crystal	space group	system	functional	remark	metastable ε(+/0) − E_v [eV]
monoclinic HfO2	P21/c, #14	silicon-on-hafnium substitution complexed with an interstitial fluorine atom	r2SCAN	the host may rearrange around Si_Hf–F_i(0); Si_Hf–F_i can rearrange into a lower defect	-0.67